First-principles data

| Crystal | Space group | Theory | Remark | Result |
|---|---|---|---|---|
| Ir₂PtNiAl₂ | #99 | HSEsol | without LO-TO splitting | top optical phonon 416 cm-1 |
| oxygen (O) | #63 | vdW-DF-cx | - | lowest optical phonon at the zone centre (negative if imaginary) 95.79 cm⁻¹ |